DFT results

Compound, System, Theory, Remark, Result
otherwise clean AlN(10-10) surface, "reaction H* + H* → H2(g) (recombinative desorption) at two bonded surface atoms (Al-H and N-H), periodic surface cell, 1.23 nm²", r2SCAN+rVV10, not checked against measurements, "E_rxn to fully separated products 1.71 eV; reaction energy to the adsorbed products, before desorption 1.43 eV; energy required to desorb the gaseous product 0.28 eV"
"lanthanum-doped Hf0.5Zr0.5O2 in the polar Pca2_1 phase, La on 6.25% of cation sites with compensating V_O on 1.56% of O sites", "(111) film with ε_xx = ε_yy = +2% in the film plane, one Hf15Zr15La2O63 SQS supercell, homogeneous reversal, former spacer layers carrying the polarization afterwards and former polar layers acting as spacers", r2SCAN+rVV10, not checked against measurements, "ΔE_sw (switching barrier) 30.1 meV per formula unit; reaction energy of polarization switching, E_final − E_initial, without dopant rearrangement 16.3 meV per formula unit; switched charge density along c divided by two (P_s) 39.1 μC/cm2; spontaneous polarisation normal to the film surface, P_s,⊥ 22.2 μC/cm2"
reaction (Cp)* → CHCHCHCHCH* on Al-terminated θ-CuAl2(001), -, optB88-vdW//rev-vdW-DF2, not checked against measurements, "energy change of the surface reaction, each species adsorbed on its own -0.01 eV"
"h-BN (monolayer, free-standing), defect: W_N", -, r2SCAN+rVV10, -, thermodynamically stable charge state with the Fermi level at mid-gap 0.00 e
"Si28B6P4O75 glass (a borophosphosilicate with Si, B and P in the atomic proportions 14:3:2)", "reaction Si-O + HF → Si-F + H-O of one molecule with one Si-O bond, minimum from a search over such bonds", r2SCAN+rVV10, this method missed its lab check on reaction energies; the glass is a bond-switching model, "energy change on reaction, starting from the free gas and the gas-free glass (negative when favoured) -0.76 eV"
bare (110)-oriented tungsten surface, "ordered monolayer of the phosphonic acid C12H11O3P (R-PO(OH)2 → RPO3H* + ½ H2, R = biphenyl-4-yl), grafting density 4.72 molecules/nm², 2 per simulation cell", optB88-vdW on rev-vdW-DF2 geometries, not checked against measurements; noisy by about 0.05 eV, work function Φ of the uncoated substrate 5.06 eV
V⁻ + F channel of DEA to gaseous VF, -, CCSD(T)//ωB97X-D3(BJ), not checked against measurements, thermochemical threshold E_th(0 K) 5.19 eV
non-crystalline Si3N4 with 4.3 surface NH2 and 4.3 surface NH per square nanometer, "hexamethyldisilazane adsorbed, simulation cell cross-section 1.16 nm²", transition-state theory on HSE06-D3(BJ)//r2SCAN+rVV10, not checked against measurements; one patch of a glass that a learned potential made; the slab has a lower form, k_B T² d ln k_des/dT for molecular desorption at 250 °C 0.86 eV; log10(k_des/s⁻¹) for molecular desorption at 150 °C 7.9; log10(k_des/s⁻¹) for molecular desorption at 250 °C 9.9; log10(k_des/s⁻¹) for molecular desorption at 350 °C 11.2; log10(k_des/s⁻¹) for molecular desorption at 450 °C 12.2
amorphous Al2O3 with 7.2 OH per 100 Å² of surface, "reaction O-H* + Mo(NMe2)4 → O-Mo(NMe2)3* + HNMe2 (Mo(NMe2)4 = tetrakis(dimethylamido)molybdenum) at a full inhibitor layer of (dimethylamino)trimethylsilane (bound by SiMe3(NMe2) + H* → SiC3H9* + C2H7N; 2.7 per nm²), in-plane cell area 1.11 nm², pressure of the gas 10 Pa", transition-state theory on HSE06-D3(BJ)//r2SCAN+rVV10, not checked against measurements; one patch of a glass that a learned potential made; the slab has a lower form; with estimated vibrations, "lg(r_net / s⁻¹) per site, competing pathways excluded, T = 150 °C -27.6; lg(r_net / s⁻¹) per site, competing pathways excluded, T = 250 °C -23.4; lg(r_net / s⁻¹) per site, competing pathways excluded, T = 350 °C -20.4"
wurtzite Zn0.67Mg0.33O with Ca on 8.33% of the cation sites, "stress-free, one quasi-random Zn28Mg16Ca4O48 cell", DFT-LDA, not checked against measurements, lattice constant a 3.253 Å; cell length c 5.118 Å
"TiO2 (rutile phase, 8-f.u. supercell, 4 Ti replaced with Te)", "disorder modeled by one unstressed quasirandom cell, P1 space group, ideal rutile frame with b ≥ a", PBEsol on r2SCAN+rVV10 geometries, not checked against measurements; functionals give different forms of the rutile cell, "site-averaged aa component of the O Born effective charge tensor -2.69 e; avg. O Born effective charge (BEC, bb component) -2.67 e; average Born effective charge of O along the c axis -2.98 e"
single Ge-for-Zr substitution 4.6 Å under the terminating Si plane of ZrSi2(021), axes c < a < b, rev-vdW-DF2, "this method missed its lab check on pure metals; metastable, as a structure with a displaced host atom lies lower", formation energy of substitutional Ge on the Zr site (referenced to the elemental solids) 4.50 eV